Task: estimate the r²SCAN+rVV10 result for one H2 molecule in amorphous hydrogenated silicon carbonitride (a-SiCN:H) containing 21 at.% hydrogen (Si46N32C26H28 model) (bottleneck of one simulation box, ring composition Si9C4N5, nearest atom of the unperturbed glass 1.55 Å from the center, minimum guest–host separation r(H···H) = 1.71 Å) (remark: the glass is a bond-switching model; for the intact gas, which may also react with the glass).
Answer: hopping distance for the barrier crossing 5.6 Å, max. net displacement of a matrix atom in the diffusion jump 0.1 Å, Em of that single hop from its higher-energy site (coarser settings) 0.72 eV and energy barrier for that single jump from its lower-energy side at coarser settings 1.00 eV

Q: What does r²SCAN+rVV10 give for one H2O molecule in Si44O66 model of amorphous SiOₓ with x = 1.5 (bottleneck geometry for a single cell: centre to nearest atom of the empty glass 2.52 Å, ring composition 10 Si and 9 O, shortest guest–glass separation H···O 1.76 Å) (remark: the glass is a bond-switching model)?
A: The hopping distance for the barrier crossing is 3.2 Å, the max. net displacement of a matrix atom in the diffusion jump is 0.1 Å, the Em of that single hop from its higher-energy site (coarser settings) is 0.08 eV and the energy barrier for that single jump from its lower-energy side at coarser settings is 0.25 eV.

Q: What does r²SCAN+rVV10 give for one Kr atom in amorphous-phase Al2O3 (bottleneck geometry for a single cell: centre to nearest atom of the empty glass 1.56 Å, ring composition 5 Al and 5 O, shortest guest–glass separation Kr···O 2.46 Å) (remark: a learned potential made the glass; bonds of the glass change; one of the path's saddles is unconfirmed, so the barrier may be too low; a lower path may be missing; the top is approximate, as no saddle converged)?
A: The hopping distance for the barrier crossing is 4.8 Å, the max. net displacement of a matrix atom in the diffusion jump is 1.2 Å, the Em of that single hop from its higher-energy site (coarser settings) is 1.28 eV and the energy barrier for that single jump from its lower-energy side at coarser settings is 4.90 eV.

Q: What does r²SCAN+rVV10 give for one Ar atom in amorphous SiBCN with 8% H (modelled as Si28B24N54C8H10) (at one cell's bottleneck, in a ring of 4 Si, 3 B and 7 N atoms, centred 1.73 Å from the nearest atom of the undisturbed glass, closest contact Ar to H 2.07 Å) (remark: the glass is a bond-switching model)?
A: The hopping distance for the barrier crossing is 6.3 Å, the max. net displacement of a matrix atom in the diffusion jump is 0.6 Å, the Em of that single hop from its higher-energy site (coarser settings) is 2.99 eV and the energy barrier for that single jump from its lower-energy side at coarser settings is 3.10 eV.

Task: estimate the r²SCAN+rVV10 result for one H2O molecule in ordinary-density a-SiO2 constructed with a bond-switching algorithm (bottleneck geometry for a single cell: centre to nearest atom of the empty glass 1.98 Å, ring composition 8 Si and 8 O, shortest guest–glass separation H···O 1.60 Å) (remark: the glass is a bond-switching model).
Answer: hopping distance for the barrier crossing 3.9 Å, max. net displacement of a matrix atom in the diffusion jump 0.7 Å, Em of that single hop from its higher-energy site (coarser settings) 0.43 eV and energy barrier for that single jump from its lower-energy side at coarser settings 0.87 eV

Q: What does r²SCAN+rVV10 give for one Cl2 molecule in amorphous-phase Si4O5N2 (at one cell's limiting aperture, a ring window of 6 Si, 1 N and 5 O atoms, centered 1.95 Å from the closest atom of the undeformed glass, nearest contact Cl–O 2.65 Å) (remark: a learned potential made the glass; for the intact gas, which may also react with the glass)?
A: The hopping distance for the barrier crossing is 8.6 Å, the max. net displacement of a matrix atom in the diffusion jump is 0.2 Å, the Em of that single hop from its higher-energy site (coarser settings) is 2.11 eV and the energy barrier for that single jump from its lower-energy side at coarser settings is 3.02 eV.

Task: estimate the r²SCAN+rVV10 result for one H2 molecule in amorphous-phase Nb2O5 (bottleneck geometry for a single cell: centre to nearest atom of the empty glass 2.12 Å, ring composition 5 Nb and 5 O, shortest guest–glass separation H···O 2.22 Å) (remark: a learned potential made the glass).
Answer: hopping distance for the barrier crossing 7.4 Å, max. net displacement of a matrix atom in the diffusion jump 0.1 Å, Em of that single hop from its higher-energy site (coarser settings) 0.51 eV and energy barrier for that single jump from its lower-energy side at coarser settings 0.61 eV

Q: What does r²SCAN+rVV10 give for one Kr atom in BPSG with an atomic ratio B:P:Si = 3:2:14 (modeled as Si28B6P4O75) (one cell's bottleneck, ring composition 5 Si, 1 B, 1 P, 7 O, center 2.05 Å from the nearest unperturbed host atom, shortest guest–host distance 2.66 Å (Kr–O)) (remark: the glass is a bond-switching model)?
A: The hopping distance for the barrier crossing is 5.0 Å, the max. net displacement of a matrix atom in the diffusion jump is 0.6 Å, the Em of that single hop from its higher-energy site (coarser settings) is 0.76 eV and the energy barrier for that single jump from its lower-energy side at coarser settings is 1.65 eV.

Q: What does r²SCAN+rVV10 give for one Xe atom in H-free amorphous silicon oxycarbide with 9 at.% C (Si42C10O64 model) (at one cell's limiting aperture, a ring window of 10 Si, 1 C and 9 O atoms, centered 2 Å from the closest atom of the undeformed glass, nearest contact Xe–O 2.75 Å) (remark: the glass is a bond-switching model)?
A: The hopping distance for the barrier crossing is 6.2 Å, the max. net displacement of a matrix atom in the diffusion jump is 0.2 Å, the Em of that single hop from its higher-energy site (coarser settings) is 2.49 eV and the energy barrier for that single jump from its lower-energy side at coarser settings is 2.50 eV.

Task: estimate the r²SCAN+rVV10 result for one Kr atom in Si44N62H26 model of a-SiN:H with 20% hydrogen content (diffusion bottleneck in one simulation cell, ring of 7 Si + 7 N, center 1.71 Å from the nearest unperturbed host atom, closest contact d(Kr–H) = 2.42 Å) (remark: the glass is a bond-switching model; bonds of the glass change).
Answer: hopping distance for the barrier crossing 5.9 Å, max. net displacement of a matrix atom in the diffusion jump 1.1 Å, Em of that single hop from its higher-energy site (coarser settings) 1.92 eV and energy barrier for that single jump from its lower-energy side at coarser settings 2.63 eV

Task: estimate the r²SCAN+rVV10 result for one Ne atom in amorphous-phase AlN (at the bottleneck of one cell, in a ring of 4 Al and 4 N atoms, centered 1.66 Å from the nearest atom of the unperturbed glass, shortest contact Ne–Al 2.02 Å) (remark: a learned potential made the glass; bonds of the glass change).
Answer: hopping distance for the barrier crossing 4.0 Å, max. net displacement of a matrix atom in the diffusion jump 0.5 Å, Em of that single hop from its higher-energy site (coarser settings) 1.36 eV and energy barrier for that single jump from its lower-energy side at coarser settings 1.72 eV

Task: estimate the r²SCAN+rVV10 result for one Kr atom in amorphous carbon-doped silicon oxide (SiCOH) with a methyl/Si molar ratio of one third (represented by Si30C10O55H30) (at the migration bottleneck of one glass model, centred 1.52 Å from the nearest atom before gas insertion, tightest contact 2.78 Å from guest Kr to host H) (remark: the glass is a bond-switching model).
Answer: hopping distance for the barrier crossing 5.5 Å, max. net displacement of a matrix atom in the diffusion jump 0.3 Å, Em of that single hop from its higher-energy site (coarser settings) 0.32 eV and energy barrier for that single jump from its lower-energy side at coarser settings 0.37 eV

Task: estimate the r²SCAN+rVV10 result for one HCl molecule in amorphous SiOCN (hydrogen content 11 at.%, cell composition Si40O40N18C10H14) (at the migration bottleneck of one glass model, centred 1.96 Å from the nearest atom before gas insertion, tightest contact 2.07 Å from guest H to host O) (remark: the glass is a bond-switching model; for the intact gas, which may also react with the glass).
Answer: hopping distance for the barrier crossing 0.8 Å, max. net displacement of a matrix atom in the diffusion jump 0.4 Å, Em of that single hop from its higher-energy site (coarser settings) 0.06 eV and energy barrier for that single jump from its lower-energy side at coarser settings 0.08 eV

Task: estimate the r²SCAN+rVV10 result for one H2O molecule in amorphous-phase Al2SiO5 (at one cell's limiting aperture, a ring window of 3 Al, 4 Si and 7 O atoms, centered 1.45 Å from the closest atom of the undeformed glass, nearest contact H–O 1.71 Å) (remark: a learned potential made the glass; for the intact gas, which may also react with the glass).
Answer: hopping distance for the barrier crossing 3.7 Å, max. net displacement of a matrix atom in the diffusion jump 0.4 Å, Em of that single hop from its higher-energy site (coarser settings) 0.96 eV and energy barrier for that single jump from its lower-energy side at coarser settings 1.38 eV

Task: estimate the r²SCAN+rVV10 result for one NH3 molecule in organosilicate glass (SiCOH) with CH2 as a quarter of its bridges (modelled as Si32C16O48H32) (at one cell's bottleneck, in a ring of 8 Si, 3 C and 5 O atoms, centred 2.3 Å from the nearest atom of the undisturbed glass, closest contact H to H 1.88 Å) (remark: the glass is a bond-switching model).
Answer: hopping distance for the barrier crossing 3.8 Å, max. net displacement of a matrix atom in the diffusion jump 0.9 Å, Em of that single hop from its higher-energy site (coarser settings) 0.09 eV and energy barrier for that single jump from its lower-energy side at coarser settings 0.47 eV

Q: What does r²SCAN+rVV10 give for one Kr atom in hydrogenated amorphous silicon carbonitride (SiCN:H) with 39% H (modelled as Si36N22C28H54) (at one cell's bottleneck, in a ring of 13 Si, 10 C and 3 N atoms, centred 1.66 Å from the nearest atom of the undisturbed glass, closest contact Kr to H 2.51 Å) (remark: the glass is a bond-switching model)?
A: The hopping distance for the barrier crossing is 5.7 Å, the max. net displacement of a matrix atom in the diffusion jump is 0.2 Å, the Em of that single hop from its higher-energy site (coarser settings) is 1.03 eV and the energy barrier for that single jump from its lower-energy side at coarser settings is 1.19 eV.

Task: estimate the r²SCAN+rVV10 result for one H2 molecule in PSG with a 1:8 P:Si atomic ratio (modeled as Si32P4O74) (at one cell's limiting aperture, a ring window of 9 Si, 2 P and 11 O atoms, centered 1.42 Å from the closest atom of the undeformed glass, nearest contact H–O 1.98 Å) (remark: the glass is a bond-switching model).
Answer: hopping distance for the barrier crossing 3.9 Å, max. net displacement of a matrix atom in the diffusion jump 0.7 Å, Em of that single hop from its higher-energy site (coarser settings) 0.35 eV and energy barrier for that single jump from its lower-energy side at coarser settings 0.53 eV

Task: estimate the r²SCAN+rVV10 result for one Ar atom in amorphous H12Si108 (a-Si:H, 10 at.% H) (bottleneck of a single cell, Si11 ring, center 1.8 Å from nearest unperturbed host atom, min. contact Ar–H 2.40 Å) (remark: a learned potential made the glass; bonds of the glass change).
Answer: hopping distance for the barrier crossing 7.3 Å, max. net displacement of a matrix atom in the diffusion jump 1.9 Å, Em of that single hop from its higher-energy site (coarser settings) 1.09 eV and energy barrier for that single jump from its lower-energy side at coarser settings 4.43 eV

Task: estimate the r²SCAN+rVV10 result for one Ne atom in hydrogenated amorphous carbon (a-C:H, 36 at.% H, C96H54 cell) (bottleneck of a single cell, C26 ring, center 1.43 Å from nearest unperturbed host atom, min. contact Ne–H 1.92 Å) (remark: the glass is a bond-switching model).
Answer: hopping distance for the barrier crossing 6.9 Å, max. net displacement of a matrix atom in the diffusion jump 0.1 Å, Em of that single hop from its higher-energy site (coarser settings) 0.99 eV and energy barrier for that single jump from its lower-energy side at coarser settings 1.11 eV

Q: What does r²SCAN+rVV10 give for one H2 molecule in amorphous-phase MgSiO3 (at one cell's limiting aperture, a ring window of 4 Mg, 1 Si and 5 O atoms, centered 1.81 Å from the closest atom of the undeformed glass, nearest contact H–O 1.87 Å) (remark: a learned potential made the glass; bonds of the glass change; counted from a lower form of the glass)?
A: The hopping distance for the barrier crossing is 3.6 Å, the max. net displacement of a matrix atom in the diffusion jump is 0.9 Å, the Em of that single hop from its higher-energy site (coarser settings) is 0.07 eV and the energy barrier for that single jump from its lower-energy side at coarser settings is 1.22 eV.

Q: What does r²SCAN+rVV10 give for one He atom in amorphous-phase ZrO2 (bottleneck geometry for a single cell: centre to nearest atom of the empty glass 1.54 Å, ring composition 4 Zr and 4 O, shortest guest–glass separation He···O 1.93 Å) (remark: a learned potential made the glass; bonds of the glass change)?
A: The hopping distance for the barrier crossing is 6.4 Å, the max. net displacement of a matrix atom in the diffusion jump is 0.2 Å, the Em of that single hop from its higher-energy site (coarser settings) is 1.72 eV and the energy barrier for that single jump from its lower-energy side at coarser settings is 2.14 eV.

Q: What does r²SCAN+rVV10 give for one Ne atom in amorphous-phase Si3N4 (bottleneck geometry for a single cell: centre to nearest atom of the empty glass 1.69 Å, ring composition 6 Si and 6 N, shortest guest–glass separation Ne···N 2.15 Å) (remark: a learned potential made the glass; bonds of the glass change; the top is approximate, as no saddle converged)?
A: The hopping distance for the barrier crossing is 4.3 Å, the max. net displacement of a matrix atom in the diffusion jump is 1.4 Å, the Em of that single hop from its higher-energy site (coarser settings) is 0.24 eV and the energy barrier for that single jump from its lower-energy side at coarser settings is 4.34 eV.

Q: What does r²SCAN+rVV10 give for one H2O molecule in hydrogenated amorphous silicon carbide (SiC:H) with 42% H (modelled as Si40C44H60) (at one cell's bottleneck, in a ring of 9 Si and 9 C atoms, centred 1.53 Å from the nearest atom of the undisturbed glass, closest contact H to H 1.79 Å) (remark: the glass is a bond-switching model)?
A: The hopping distance for the barrier crossing is 4.5 Å, the max. net displacement of a matrix atom in the diffusion jump is 2.0 Å, the Em of that single hop from its higher-energy site (coarser settings) is 0.93 eV and the energy barrier for that single jump from its lower-energy side at coarser settings is 1.22 eV.

Task: estimate the r²SCAN+rVV10 result for one NH3 molecule in porous organosilicate glass (SiCOH) with a CH3:Si ratio of 2:3 (Si27C18O45H54 model) (at the migration bottleneck of one glass model, centred 2.65 Å from the nearest atom before gas insertion, tightest contact 2.60 Å from guest N to host H) (remark: the glass is a bond-switching model).
Answer: hopping distance for the barrier crossing 4.1 Å, max. net displacement of a matrix atom in the diffusion jump 0.2 Å, Em of that single hop from its higher-energy site (coarser settings) 0.04 eV and energy barrier for that single jump from its lower-energy side at coarser settings 0.12 eV

Q: What does r²SCAN+rVV10 give for one triplet O2 molecule in amorphous Si2N2O (at one cell's bottleneck, in a ring of 6 Si, 5 N and 1 O atoms, centred 1.85 Å from the nearest atom of the undisturbed glass, closest contact O to N 2.36 Å) (remark: a learned potential made the glass; the search can miss sites where the gas takes an electron or reacts; for the intact gas, which may also react with the glass)?
A: The hopping distance for the barrier crossing is 4.2 Å, the max. net displacement of a matrix atom in the diffusion jump is 0.3 Å, the Em of that single hop from its higher-energy site (coarser settings) is 0.40 eV and the energy barrier for that single jump from its lower-energy side at coarser settings is 2.46 eV.

Q: What does r²SCAN+rVV10 give for one He atom in amorphous-phase HfAl2O5 (at one cell's limiting aperture, a ring window of 4 Al, 2 Hf and 6 O atoms, centered 1.83 Å from the closest atom of the undeformed glass, nearest contact He–O 2.07 Å) (remark: a learned potential made the glass)?
A: The hopping distance for the barrier crossing is 4.7 Å, the max. net displacement of a matrix atom in the diffusion jump is 0.6 Å, the Em of that single hop from its higher-energy site (coarser settings) is 0.72 eV and the energy barrier for that single jump from its lower-energy side at coarser settings is 0.90 eV.

Task: estimate the r²SCAN+rVV10 result for one He atom in amorphous sp²-BN (bottleneck geometry for a single cell: centre to nearest atom of the empty glass 2.19 Å, ring composition 9 B and 9 N, shortest guest–glass separation He···N 2.30 Å) (remark: the glass is a bond-switching model).
Answer: hopping distance for the barrier crossing 4.6 Å, max. net displacement of a matrix atom in the diffusion jump 0.1 Å, Em of that single hop from its higher-energy site (coarser settings) 0.31 eV and energy barrier for that single jump from its lower-energy side at coarser settings 0.32 eV